Relaxed structures from a DFT study of these cases:
- an O vacancy with added 2 H near the interface of amorphous Al2O3 on amorphous SiO2
- an O vacancy near the interface of amorphous Al2O3 on amorphous SiO2

They can include metastable forms and reference structures, such as a clean host or a free molecule. Learned potentials proposed many of the starting structures, and made any amorphous part.

A periodic cell (Al52H2O147Si35, charge +3, net moment 1 μB), relaxed in r2SCAN:
236
Lattice="11 0 0 0 11 0 0 0 24.3453" pbc="T T T"
Al 2.411 8.383 0.029
Al 5.354 1.006 0.126
Al 2.501 2.914 0.116
O 2.874 6.354 0.162
Si 7.113 7.412 0.225
O 1.049 1.951 0.363
Si 8.886 5.148 0.389
O 4.206 8.709 0.357
O 4.068 2.162 0.5
Al 5.992 4.809 0.558
O 2.374 10.279 0.594
Al 0.887 0.211 0.755
Al 10.524 2.807 0.816
O 7.648 4.343 1.134
O 9.458 1.536 1.208
O 6.058 6.537 1.162
Al 9.832 7.772 1.202
O 8.076 8.303 1.237
O 9.549 6.042 1.615
Al 3.836 10.015 1.597
O 5.135 0.201 1.739
O 1.858 7.974 1.677
O 2.627 3.711 1.759
Al 2.383 6.292 1.895
O 5.432 4.104 2.062
Al 4.164 2.944 2.164
O 10.896 3.54 2.392
O 0.611 10.851 2.503
Al 8.502 1.253 2.587
O 10.511 8.517 2.579
Al 7.406 9.085 2.817
Al 1.26 9.178 2.844
O 7.488 10.83 2.789
O 1.164 5.524 2.921
Al 5.431 6.766 2.891
Al 7.112 4.103 2.973
Al 10.317 5.162 2.957
O 5.805 8.448 2.977
O 7.092 2.273 3.115
Al 1.51 3.662 3.186
O 3.683 6.413 3.153
O 3.066 9.857 3.171
Al 5.922 0.862 3.26
O 4.411 1.997 3.631
O 8.753 4.418 3.675
Al 0.316 0.845 3.927
O 1.643 1.981 3.891
O 6.365 5.602 3.924
O 9.593 1.331 3.99
O 8.395 8.393 4.089
O 10.157 6.265 4.32
Al 10.194 8.009 4.309
O 2.735 4.064 4.44
O 0.96 8.562 4.499
Al 3.043 5.748 4.738
Al 3.862 10.279 4.669
O 5.548 10.825 4.687
Al 3.151 2.331 4.979
Al 9.128 5.166 5.348
Al 9.407 2.311 5.45
O 10.87 3.257 5.44
O 0.239 10.88 5.486
O 2.996 0.529 5.6
O 3.558 8.808 5.627
Al 6.213 5.931 5.746
O 4.394 5.706 5.815
Al 7.87 8.202 5.782
Al 1.869 8.338 5.941
O 8.01 6.378 6.019
O 8.379 3.619 6.062
O 1.98 6.589 6.056
Al 6.5 0.007 6.223
O 6.101 7.715 6.162
O 9.844 8.33 6.216
O 7.977 10.008 6.152
Al 9.703 10.37 6.487
Al 1.605 0.145 6.587
O 6.561 1.641 6.624
O 3.518 2.956 6.693
O 10.325 5.46 6.707
O 9.492 1.178 6.787
Al 4.729 8.517 6.894
Al 10.98 3.896 7.035
O 6.088 4.593 7.023
Al 7.086 3.158 7.138
Al 4.324 4.545 7.248
O 5.623 9.972 7.291
O 1.669 9.499 7.355
Al 9.823 6.899 7.589
O 1.269 1.427 7.738
O 1.534 4.22 7.72
Al 1.825 5.94 7.723
Al 10.508 1.296 8.333
Al 2.521 2.791 8.251
O 3.494 5.872 8.323
O 10.096 10.461 8.291
O 10.131 3.078 8.393
O 0.482 6.929 8.443
O 3.985 8.742 8.541
O 8.817 8.079 8.615
O 8.714 5.652 8.704
O 7.324 3.276 8.95
O 4.219 3.624 8.999
Al 2.411 9.37 9.009
Al 5.672 9.575 9.023
Al 8.947 4.009 9.31
Al 8.896 9.677 9.27
Al 7.71 6.93 9.356
O 7.295 10.295 9.463
O 6.203 7.86 9.599
O 5.028 0.142 9.691
Al 5.807 3.624 9.838
O 1.954 2.694 9.966
O 2.409 10.834 9.989
Al 3.708 5.326 10.094
O 10.843 1.021 10.235
Al 0.689 6.843 10.203
O 1.746 5.421 10.297
O 1.869 8.198 10.328
O 5.596 5.255 10.404
Al 6.604 0.663 10.495
Al 1.611 1.216 10.846
O 8.256 1.279 10.753
O 9.687 4.069 10.895
O 9.517 9.956 11.017
O 7.761 6.634 11.085
O 3.992 6.844 11.098
Al 4.012 10.832 11.104
Si 9.61 0.645 11.239
O 5.936 2.432 11.158
Al 5.846 6.919 11.194
O 10.339 7.17 11.213
Al 1.595 3.908 11.282
Si 2.954 7.978 11.599
O 3.322 4.136 11.782
O 3.73 9.305 11.845
H 9.308 9.376 11.783
O 5.783 10.924 11.922
O 3.052 0.957 12.098
Si 9.056 6.767 12.112
O 0.92 2.418 12.225
Si 9.113 4.469 12.361
O 7.604 3.966 12.478
Si 6.426 2.924 12.684
O 0.969 4.992 12.743
O 9.942 0.913 12.779
O 2.076 7.4 12.821
O 6.04 7.678 12.767
O 8.634 8.021 13.09
H 0.252 4.563 13.278
Si 10.763 2.183 13.384
O 5.315 3.818 13.433
Si 3.723 3.989 13.368
Si 6.088 0.172 13.495
O 6.862 1.614 13.528
O 9.972 3.609 13.474
Si 3.225 1.062 13.746
Si 1.785 6.1 13.719
Si 7.118 8.308 13.774
O 6.976 9.936 13.991
O 3.104 2.652 14.06
O 3.131 5.303 14.142
O 4.64 0.411 14.184
O 2.059 0.221 14.459
O 0.673 6.433 14.795
O 0.136 1.839 14.889
O 7.095 7.686 15.249
Si 1.021 0.687 15.629
O 0.145 10.462 16.148
Si 10.974 6.577 16.26
O 9.792 5.48 16.415
O 10.339 8.051 16.421
O 1.833 1.347 16.823
Si 6.882 7.85 16.852
O 5.404 7.312 17.208
O 1.149 6.33 17.31
O 7.103 9.436 17.259
Si 10.665 9.393 17.272
O 8.157 1.194 17.597
O 1.726 3.787 17.647
O 7.807 6.745 17.582
Si 8.837 5.522 17.75
O 8.197 4.018 17.92
O 3.225 8.365 17.903
Si 1.878 2.268 18.135
O 9.428 9.979 18.101
Si 7.95 10.6 18.078
Si 1.889 5.268 18.267
O 3.439 5.725 18.262
Si 4.235 7.15 18.283
O 0.734 9.027 18.4
Si 8.004 2.531 18.577
O 3.302 2.041 18.868
O 9.779 6.041 18.966
Si 2.219 9.027 18.975
O 0.74 1.778 19.208
O 6.516 2.299 19.213
O 2.611 10.548 19.249
O 7.256 10.774 19.542
O 1.146 5.238 19.715
O 9.043 2.461 19.847
O 4.737 7.306 19.832
Si 3.323 0.811 19.928
Si 6.317 0.967 20.139
O 4.82 0.416 20.24
Si 10.697 5.742 20.266
O 2.337 8.131 20.322
Si 0.796 1.425 20.805
Si 3.669 7.537 21.039
O 9.757 4.723 21.089
O 2.372 1.244 21.197
Si 9.566 3.156 21.225
O 10.949 0.132 21.278
O 10.992 6.878 21.343
O 6.618 1.375 21.648
O 0.048 2.605 21.616
O 3.365 6.202 21.887
O 4.274 8.639 22.055
O 9.916 9.005 22.112
O 8.538 2.876 22.44
Si 10.091 10.551 22.535
Si 0.016 7.889 22.58
O 8.664 0.262 22.726
Si 7.695 1.545 22.817
O 1.51 8.383 22.92
O 2.47 4.078 23.23
Si 3.423 5.366 23.263
Si 5.057 9.157 23.334
O 5.139 10.729 23.363
O 6.468 8.365 23.482
O 4.947 4.902 23.581
O 7.987 6.221 23.861
O 10.447 7.384 24.007
O 10.807 10.537 23.969
O 6.881 1.753 24.193
O 10.006 4.171 24.205

A periodic cell (Al52H2O147Si35, charge +1, net moment 1 μB), relaxed in r2SCAN:
236
Lattice="11 0 0 0 11 0 0 0 24.3453" pbc="T T T"
Al 2.422 8.421 0.032
Al 5.371 0.994 0.14
Al 2.534 2.926 0.127
O 2.902 6.341 0.171
Si 7.163 7.407 0.22
O 4.23 8.688 0.33
O 1.088 1.964 0.381
Si 8.938 5.148 0.406
O 4.094 2.16 0.508
Al 6.036 4.803 0.569
O 2.438 10.284 0.619
Al 0.944 0.221 0.761
Al 10.553 2.811 0.854
O 7.691 4.343 1.134
O 9.463 1.552 1.181
O 6.114 6.532 1.16
Al 9.882 7.761 1.208
O 8.127 8.314 1.212
O 9.579 6.04 1.642
Al 3.904 9.958 1.636
O 5.161 0.191 1.746
O 1.9 7.991 1.682
O 2.675 3.739 1.751
Al 2.417 6.306 1.904
O 5.472 4.097 2.062
Al 4.198 2.95 2.175
O 10.951 3.559 2.409
O 0.654 10.87 2.506
Al 8.528 1.273 2.567
O 10.547 8.532 2.575
Al 7.435 9.104 2.783
O 7.516 10.843 2.778
Al 5.472 6.796 2.89
O 5.807 8.499 2.853
Al 1.288 9.192 2.854
Al 7.154 4.106 2.991
Al 10.346 5.159 2.994
O 1.234 5.553 2.976
O 7.109 2.273 3.119
O 3.729 6.444 3.146
Al 1.559 3.693 3.179
O 3.098 9.85 3.195
Al 5.947 0.86 3.268
O 4.441 1.995 3.635
O 8.781 4.382 3.701
Al 0.346 0.878 3.924
O 1.688 2.002 3.875
O 6.384 5.616 3.915
O 9.62 1.342 3.969
O 8.407 8.387 4.048
O 10.17 6.277 4.328
Al 10.213 8.007 4.305
O 2.813 4.075 4.422
O 0.978 8.578 4.497
Al 3.039 5.779 4.717
Al 3.879 10.269 4.705
O 5.561 10.821 4.688
Al 3.171 2.339 4.977
Al 9.122 5.191 5.338
Al 9.428 2.315 5.432
O 10.925 3.198 5.472
O 0.26 10.897 5.47
O 3.013 0.539 5.613
Al 6.21 5.959 5.736
Al 7.877 8.212 5.741
O 3.549 8.804 5.653
O 4.37 5.803 5.846
O 6.089 7.783 5.886
Al 1.862 8.342 5.95
O 8.01 6.391 6.044
O 1.947 6.587 6.03
O 8.417 3.615 6.092
O 7.986 10.012 6.118
O 9.849 8.355 6.186
Al 6.505 10.977 6.234
Al 9.713 10.349 6.467
Al 1.609 0.154 6.585
O 6.564 1.607 6.659
O 3.482 2.979 6.692
O 10.33 5.459 6.698
O 9.493 1.161 6.761
O 6.043 4.511 6.885
Al 4.768 8.422 6.874
Al 10.94 3.883 7.046
Al 7.087 3.14 7.12
Al 4.304 4.573 7.234
O 5.626 9.91 7.273
O 1.639 9.508 7.351
Al 9.759 6.863 7.619
O 1.488 4.218 7.745
Al 1.766 5.938 7.684
O 1.26 1.413 7.756
Al 2.494 2.804 8.248
Al 10.481 1.272 8.315
O 3.426 5.876 8.322
O 10.062 10.443 8.286
O 10.104 3.049 8.404
O 0.462 6.954 8.425
O 3.955 8.732 8.516
O 8.704 8.075 8.561
O 8.808 5.672 8.751
O 7.294 3.327 8.941
O 4.196 3.646 8.988
Al 2.386 9.351 8.992
Al 5.623 9.611 9.02
Al 7.469 6.886 9.164
Al 8.809 9.662 9.217
Al 8.941 4.025 9.307
O 7.262 10.422 9.358
O 4.965 0.175 9.676
Al 5.778 3.672 9.83
O 6.149 8.079 9.834
O 1.926 2.69 9.968
O 2.368 10.813 9.992
Al 3.66 5.361 10.089
O 10.8 1 10.237
Al 0.646 6.846 10.178
O 1.701 5.425 10.32
O 1.826 8.204 10.337
Al 6.561 0.7 10.456
O 5.513 5.271 10.454
Al 1.567 1.205 10.825
O 8.204 1.307 10.802
O 9.66 4.011 10.908
O 7.692 6.605 10.987
O 9.419 9.949 10.987
O 5.894 2.452 11.14
O 3.934 6.861 11.124
Al 3.967 10.821 11.09
Si 9.555 0.629 11.229
Al 5.811 6.957 11.223
O 10.304 7.167 11.194
Al 1.551 3.903 11.278
Si 2.898 7.992 11.615
H 9.208 9.358 11.745
O 3.266 4.119 11.8
O 3.656 9.326 11.899
O 5.75 10.921 11.888
Si 8.971 6.756 12.005
O 3.017 0.963 12.086
O 0.879 2.41 12.222
Si 9.067 4.465 12.347
O 7.56 3.961 12.499
Si 6.383 2.916 12.671
O 9.915 0.886 12.773
O 0.921 4.983 12.758
O 2.027 7.402 12.844
O 5.988 7.592 12.856
O 8.576 8.005 13.023
H 0.2 4.556 13.288
Si 10.715 2.174 13.366
O 5.268 3.789 13.443
Si 3.678 3.971 13.372
Si 6.048 0.153 13.461
O 6.815 1.599 13.514
O 9.922 3.599 13.475
Si 3.189 1.049 13.727
Si 1.747 6.089 13.719
Si 7.098 8.28 13.775
O 6.925 9.912 13.971
O 3.063 2.633 14.074
O 4.602 0.389 14.162
O 3.089 5.287 14.153
O 2.025 0.207 14.451
O 0.656 6.419 14.82
O 0.097 1.831 14.876
O 7.159 7.7 15.274
Si 0.993 0.69 15.615
O 0.122 10.469 16.157
Si 10.973 6.573 16.283
O 10.345 8.05 16.448
O 9.79 5.482 16.454
O 1.814 1.354 16.803
Si 6.901 7.851 16.868
O 5.416 7.303 17.196
O 1.152 6.328 17.332
O 7.109 9.438 17.286
Si 10.669 9.398 17.29
O 8.179 1.196 17.628
O 7.811 6.749 17.625
O 1.717 3.779 17.654
Si 8.849 5.531 17.798
O 3.231 8.342 17.886
O 8.213 4.024 17.966
Si 1.87 2.254 18.131
O 9.434 9.97 18.129
Si 7.959 10.602 18.106
Si 1.889 5.258 18.282
O 3.445 5.707 18.255
Si 4.245 7.132 18.273
O 0.758 9.047 18.402
Si 8.027 2.532 18.618
O 3.303 2.032 18.847
O 9.8 6.061 19
Si 2.247 9.02 18.971
O 0.745 1.744 19.2
O 6.536 2.305 19.241
O 2.673 10.533 19.226
O 7.258 10.773 19.562
O 1.153 5.222 19.73
O 4.753 7.289 19.816
Si 3.339 0.813 19.922
O 9.067 2.451 19.879
Si 6.342 0.978 20.178
O 4.835 0.452 20.264
Si 10.712 5.738 20.306
O 2.368 8.121 20.312
Si 0.795 1.408 20.81
Si 3.7 7.537 21.041
O 9.75 4.72 21.101
O 2.38 1.23 21.18
O 10.959 0.117 21.267
Si 9.597 3.149 21.262
O 0.038 6.858 21.38
O 0.094 2.621 21.603
O 6.67 1.361 21.677
O 3.414 6.206 21.896
O 4.336 8.654 22.016
O 9.944 8.981 22.149
O 8.585 2.853 22.479
Si 0.058 7.89 22.611
Si 10.132 10.524 22.552
O 8.701 0.236 22.764
Si 7.741 1.523 22.86
O 1.568 8.389 22.9
O 2.53 4.069 23.218
Si 3.466 5.369 23.279
Si 5.092 9.147 23.326
O 5.179 10.718 23.366
O 6.498 8.344 23.471
O 4.996 4.913 23.585
O 8.054 6.225 23.862
O 10.899 10.542 23.954
O 10.559 7.353 24.051
O 6.895 1.744 24.213
O 10.063 4.179 24.222

A periodic cell (Al52H2O147Si35, charge +1, net moment 1 μB), relaxed in r2SCAN:
236
Lattice="11 0 0 0 11 0 0 0 24.3453" pbc="T T T"
Al 2.386 8.387 0.041
Al 5.354 0.999 0.13
Al 2.497 2.897 0.146
O 2.868 6.334 0.209
Si 7.12 7.418 0.23
O 1.042 1.94 0.35
Si 8.902 5.162 0.406
O 4.189 8.7 0.364
O 4.077 2.16 0.512
Al 5.995 4.818 0.572
O 2.366 10.282 0.583
Al 0.86 0.203 0.729
Al 10.521 2.812 0.822
O 7.651 4.351 1.133
O 9.451 1.534 1.152
O 6.064 6.546 1.168
Al 9.844 7.76 1.222
O 8.084 8.311 1.235
Al 3.821 10.018 1.594
O 5.132 0.187 1.737
O 9.535 6.038 1.657
O 1.857 7.987 1.696
O 2.632 3.694 1.776
Al 2.379 6.308 1.936
O 5.439 4.115 2.074
Al 4.174 2.953 2.177
O 10.927 3.541 2.385
Al 8.509 1.265 2.534
O 0.62 10.861 2.486
O 10.509 8.538 2.589
Al 7.411 9.097 2.811
O 7.496 10.839 2.765
Al 5.439 6.773 2.9
Al 1.253 9.19 2.857
Al 7.137 4.109 2.982
Al 10.324 5.139 2.988
O 1.198 5.534 2.984
O 5.809 8.458 2.971
O 7.094 2.271 3.095
Al 5.934 0.861 3.245
Al 1.516 3.678 3.208
O 3.694 6.433 3.173
O 3.063 9.871 3.172
O 4.429 1.992 3.63
O 8.769 4.35 3.699
Al 0.329 0.872 3.89
O 9.61 1.356 3.937
O 1.664 1.99 3.909
O 6.383 5.618 3.922
O 8.393 8.429 4.09
O 10.142 6.282 4.305
Al 10.194 8.007 4.315
O 2.776 4.061 4.442
O 0.972 8.556 4.503
Al 3.876 10.28 4.665
O 5.561 10.831 4.675
Al 3.03 5.755 4.753
Al 3.178 2.336 4.984
Al 9.406 2.44 5.324
O 10.875 3.389 5.347
Al 9.129 5.214 5.336
O 0.269 10.898 5.433
O 3.024 0.531 5.601
O 3.561 8.81 5.619
Al 6.223 5.956 5.744
O 4.407 5.724 5.806
Al 7.885 8.234 5.786
O 8.005 6.413 6.008
Al 1.873 8.335 5.951
O 8.384 3.678 6.07
O 1.991 6.596 6.105
O 7.979 10.058 6.144
Al 6.494 0.044 6.218
O 6.108 7.745 6.17
O 9.839 8.356 6.19
Al 9.706 10.484 6.371
Al 1.618 0.148 6.567
O 6.555 1.677 6.621
O 9.523 1.29 6.664
O 3.557 2.964 6.689
O 10.314 5.514 6.71
Al 4.727 8.532 6.893
Al 0.001 3.962 6.972
O 6.107 4.62 7.024
Al 7.11 3.185 7.138
Al 4.346 4.57 7.248
O 5.604 10.005 7.27
O 1.684 9.511 7.35
Al 9.826 6.942 7.589
O 1.288 1.468 7.67
O 1.564 4.244 7.658
Al 1.85 5.959 7.807
O 10.12 10.543 8.132
Al 10.528 1.371 8.246
Al 2.533 2.817 8.225
O 10.151 3.147 8.332
O 3.55 5.9 8.319
O 0.469 6.964 8.469
O 3.999 8.758 8.54
O 8.782 8.129 8.563
O 8.707 5.712 8.716
O 7.368 3.3 8.945
O 4.261 3.651 8.985
Al 2.417 9.37 9.014
Al 5.682 9.624 9.007
Al 8.894 9.777 9.08
Al 8.985 4.066 9.291
Al 7.713 6.982 9.38
O 7.307 10.406 9.353
O 6.227 7.936 9.65
O 5.035 0.148 9.712
Al 5.847 3.664 9.825
O 1.966 2.725 9.925
O 2.413 10.838 9.982
O 10.853 1.104 10.118
Al 3.727 5.322 10.102
O 1.787 5.425 10.164
Al 0.715 6.834 10.235
O 1.888 8.199 10.324
O 5.64 5.304 10.382
Al 6.633 0.696 10.503
O 9.635 9.979 10.717
Al 1.628 1.247 10.805
O 8.285 1.267 10.86
O 9.743 4.145 10.857
Si 9.684 0.592 11.148
O 5.952 2.445 11.123
O 7.796 6.662 11.134
O 3.997 6.848 11.121
Al 4.029 10.809 11.117
Al 5.837 6.957 11.218
Al 1.554 3.948 11.271
O 10.403 7.121 11.298
H 9.155 9.22 11.348
Si 2.931 7.963 11.637
O 3.338 4.135 11.706
Si 8.984 7.45 11.945
O 3.706 9.3 11.88
O 5.833 10.911 11.922
O 3.11 0.969 12.072
O 0.964 2.359 12.177
O 7.599 4.048 12.344
Si 9.195 4.323 12.364
Si 6.452 2.983 12.64
O 0.875 4.947 12.575
O 10.17 0.666 12.673
O 2.007 7.355 12.794
O 6.041 7.755 12.769
H 9.356 5.657 12.957
Si 10.816 2.034 13.316
Si 3.7 4 13.308
O 9.769 3.231 13.389
O 5.309 3.86 13.372
Si 6.139 0.212 13.486
O 6.886 1.672 13.496
O 8.588 7.861 13.452
Si 1.61 5.959 13.572
Si 3.272 1.063 13.715
Si 7.044 8.327 13.881
O 3.135 2.646 14.023
O 6.995 9.972 14.039
O 3.025 5.267 14.065
O 4.694 0.441 14.177
O 2.146 0.167 14.433
O 0.6 6.37 14.743
O 0.188 1.73 14.838
O 6.835 7.729 15.341
Si 1.082 0.606 15.585
O 0.216 10.377 16.117
Si 10.947 6.508 16.207
O 9.738 5.449 16.437
O 10.344 7.994 16.429
O 1.88 1.273 16.79
Si 6.778 7.839 16.948
Si 10.655 9.353 17.245
O 1.109 6.227 17.277
O 5.349 7.216 17.338
O 6.999 9.421 17.366
O 8.097 1.191 17.605
O 7.783 6.757 17.597
O 1.639 3.684 17.667
Si 8.805 5.526 17.776
O 3.107 8.21 17.911
O 8.154 4.023 17.963
O 9.386 9.976 17.998
Si 1.852 2.163 18.122
Si 7.912 10.598 18.097
Si 1.806 5.172 18.267
O 3.369 5.598 18.316
Si 4.137 7.033 18.345
O 0.674 9.043 18.441
Si 7.973 2.526 18.598
O 3.272 1.991 18.882
O 9.73 6.05 19.005
Si 2.173 8.974 18.976
O 0.721 1.592 19.158
O 6.491 2.3 19.247
O 2.714 10.461 19.169
O 7.28 10.789 19.589
O 1.063 5.168 19.713
O 9.033 2.417 19.846
Si 3.324 0.74 19.916
O 4.633 7.241 19.885
Si 6.323 0.973 20.186
O 4.826 0.415 20.282
Si 10.636 5.694 20.302
O 2.267 8.136 20.362
Si 0.761 1.336 20.779
O 9.665 4.676 21.095
Si 3.584 7.529 21.091
O 2.332 1.097 21.171
Si 9.596 3.095 21.222
O 10.848 0.12 21.296
O 10.995 6.777 21.41
O 0.128 2.631 21.497
O 6.637 1.389 21.686
O 3.302 6.197 21.941
O 4.249 8.634 22.066
O 9.909 8.921 22.121
O 8.677 2.714 22.49
Si 0.011 7.835 22.614
Si 10.043 10.46 22.553
O 8.578 0.099 22.785
Si 7.724 1.462 22.861
O 1.515 8.34 22.923
O 2.475 4.056 23.258
Si 3.406 5.355 23.309
Si 5.038 9.149 23.344
O 5.121 10.721 23.369
O 6.451 8.359 23.488
O 4.944 4.913 23.597
O 8 6.232 23.87
O 10.804 10.482 23.963
O 10.496 7.328 24.063
O 6.889 1.725 24.219
O 10.017 4.191 24.215

A periodic cell (Al52H2O147Si35), relaxed in r2SCAN:
236
Lattice="11 0 0 0 11 0 0 0 24.3453" pbc="T T T"
Al 2.383 8.405 0.048
Al 5.347 0.994 0.136
Al 2.491 2.901 0.144
O 2.867 6.335 0.207
Si 7.119 7.417 0.24
O 1.037 1.941 0.359
Si 8.889 5.153 0.405
O 4.19 8.695 0.357
O 4.07 2.157 0.507
Al 5.984 4.818 0.578
O 2.385 10.288 0.597
Al 0.877 0.203 0.756
Al 10.508 2.802 0.836
O 7.638 4.346 1.127
O 9.432 1.528 1.165
O 6.06 6.544 1.172
Al 9.842 7.761 1.235
O 8.083 8.312 1.24
O 9.53 6.037 1.642
Al 3.837 9.996 1.618
O 5.132 0.185 1.741
O 1.861 7.995 1.698
O 2.626 3.694 1.768
Al 2.375 6.312 1.94
O 5.425 4.11 2.072
Al 4.162 2.947 2.18
O 10.908 3.533 2.391
O 0.619 10.852 2.504
Al 8.502 1.265 2.56
O 10.513 8.528 2.605
Al 7.402 9.093 2.826
O 7.489 10.836 2.78
O 1.173 5.53 2.942
Al 5.425 6.776 2.913
O 5.787 8.467 2.943
Al 1.256 9.18 2.885
Al 7.124 4.109 2.991
Al 10.31 5.141 2.982
O 7.079 2.271 3.094
Al 1.502 3.678 3.198
O 3.679 6.433 3.188
O 3.065 9.858 3.187
Al 5.923 0.86 3.263
O 4.415 1.988 3.629
O 8.753 4.377 3.678
Al 0.319 0.863 3.917
O 1.655 1.986 3.887
O 6.365 5.614 3.919
O 9.601 1.355 3.955
O 8.377 8.384 4.081
O 10.154 6.268 4.309
Al 10.191 7.994 4.334
O 2.754 4.066 4.43
O 0.982 8.534 4.523
Al 3.864 10.271 4.691
O 5.546 10.826 4.687
Al 3.029 5.748 4.79
Al 3.154 2.331 4.981
Al 9.128 5.192 5.336
Al 9.414 2.381 5.391
O 10.879 3.33 5.38
O 0.246 10.886 5.451
O 2.993 0.523 5.596
O 3.565 8.799 5.639
O 4.414 5.691 5.816
Al 6.223 5.938 5.754
Al 7.882 8.218 5.794
O 8.378 3.649 6.049
O 8.001 6.391 5.997
Al 1.875 8.318 5.985
O 2.006 6.581 6.145
O 7.977 10.044 6.094
Al 6.505 0.028 6.229
O 6.1 7.728 6.159
O 9.832 8.345 6.182
Al 9.689 10.434 6.448
Al 1.594 0.142 6.583
O 6.558 1.668 6.609
O 9.504 1.246 6.723
O 3.541 2.95 6.663
O 10.314 5.491 6.7
Al 4.736 8.524 6.916
Al 0.001 3.942 6.995
O 6.117 4.597 7.024
Al 7.124 3.166 7.153
Al 4.355 4.531 7.259
O 5.637 9.981 7.288
O 1.686 9.51 7.361
Al 9.821 6.912 7.598
O 1.281 1.46 7.686
O 1.569 4.23 7.66
Al 1.854 5.938 7.877
Al 2.538 2.799 8.227
O 10.12 10.5 8.188
Al 10.521 1.336 8.314
O 10.14 3.131 8.343
O 3.57 5.851 8.34
O 0.461 6.974 8.455
O 8.781 8.102 8.539
O 3.999 8.754 8.545
O 8.711 5.678 8.692
O 4.271 3.564 8.947
O 7.373 3.279 8.957
Al 2.429 9.393 9.026
Al 5.748 9.588 9.027
Al 8.991 4.051 9.325
Al 9.006 9.682 9.295
Al 7.722 6.949 9.377
O 7.374 10.343 9.391
O 6.208 7.86 9.616
O 5.099 0.118 9.717
Al 5.83 3.604 9.826
O 1.964 2.759 9.922
O 2.45 10.88 9.965
Al 3.712 5.314 10.128
O 1.747 5.468 10.125
O 10.882 1.172 10.153
Al 0.656 6.891 10.237
O 1.884 8.215 10.32
O 5.577 5.231 10.398
Al 6.71 0.633 10.533
Al 1.63 1.28 10.809
O 9.845 9.961 10.799
O 8.339 1.201 10.928
O 9.776 4.165 10.877
H 8.142 8.704 10.978
O 5.971 2.402 11.129
O 7.752 6.487 11.12
O 3.993 6.845 11.127
Al 4.053 10.83 11.101
Si 9.757 0.5 11.189
Al 1.498 3.984 11.245
Al 5.853 6.884 11.21
O 10.268 7.235 11.171
Si 2.94 7.98 11.621
O 3.296 4.157 11.684
Si 8.819 7.633 11.72
O 3.717 9.315 11.853
O 5.835 10.907 11.947
O 3.117 0.98 12.07
O 0.996 2.421 12.197
O 7.618 4.011 12.342
Si 9.203 4.37 12.385
O 0.858 5.035 12.53
Si 6.461 2.97 12.633
O 10.242 0.697 12.719
O 2.017 7.406 12.8
O 6.045 7.732 12.753
H 9.349 5.675 13.004
Si 10.835 2.082 13.324
O 5.3 3.871 13.324
Si 3.691 4.013 13.277
O 8.598 8.016 13.272
O 9.793 3.275 13.409
Si 6.121 0.217 13.508
O 6.861 1.678 13.536
Si 1.614 6.001 13.548
Si 3.267 1.082 13.709
Si 7.074 8.342 13.825
O 3.142 2.666 14.019
O 3.018 5.281 14.038
O 6.941 9.969 14.088
O 4.673 0.449 14.194
O 2.139 0.198 14.442
O 0.626 6.391 14.747
O 0.214 1.804 14.862
O 6.959 7.694 15.292
Si 1.077 0.649 15.584
O 0.21 10.415 16.119
Si 10.958 6.534 16.194
O 9.758 5.465 16.438
O 10.343 8.016 16.417
O 1.87 1.285 16.818
Si 6.823 7.841 16.888
Si 10.669 9.372 17.231
O 1.115 6.272 17.281
O 5.368 7.265 17.28
O 7.043 9.426 17.312
O 8.124 1.199 17.597
O 7.782 6.753 17.602
O 1.677 3.725 17.662
Si 8.824 5.538 17.772
O 3.159 8.291 17.914
O 8.181 4.029 17.968
O 9.411 9.986 18.015
Si 1.867 2.203 18.125
Si 7.933 10.599 18.069
Si 1.829 5.218 18.254
O 3.388 5.661 18.287
Si 4.174 7.088 18.314
O 0.696 9.039 18.418
Si 7.995 2.529 18.593
O 3.292 2.014 18.875
O 9.747 6.073 18.999
Si 2.183 8.998 18.981
O 0.74 1.677 19.191
O 6.511 2.299 19.239
O 2.659 10.499 19.232
O 7.275 10.777 19.552
O 1.09 5.204 19.706
O 9.046 2.419 19.848
Si 3.328 0.777 19.927
O 4.668 7.259 19.863
Si 6.332 0.962 20.162
O 4.831 0.413 20.251
Si 10.657 5.718 20.293
O 2.29 8.124 20.345
Si 0.786 1.38 20.803
O 9.69 4.69 21.076
Si 3.614 7.527 21.073
O 2.366 1.185 21.191
Si 9.582 3.116 21.227
O 10.926 0.114 21.295
O 10.997 6.798 21.412
O 0.095 2.624 21.558
O 6.642 1.348 21.668
O 3.326 6.197 21.929
O 4.269 8.634 22.052
O 9.923 8.95 22.121
O 8.604 2.785 22.464
Si 0.017 7.856 22.618
Si 10.089 10.488 22.551
O 8.643 0.17 22.762
Si 7.719 1.486 22.845
O 1.526 8.352 22.919
O 2.476 4.06 23.251
Si 3.408 5.361 23.306
Si 5.042 9.147 23.343
O 5.122 10.719 23.366
O 6.455 8.359 23.493
O 4.945 4.914 23.593
O 7.999 6.234 23.87
O 10.833 10.494 23.968
O 10.499 7.359 24.066
O 6.876 1.724 24.199
O 10.004 4.176 24.216
